At the r2SCAN level, Ti3SiN4 (space group Pm-3m, #221) shows an interband ε2 at 3 eV of 5.3 and an interband ε2 at 5 eV of 9.0.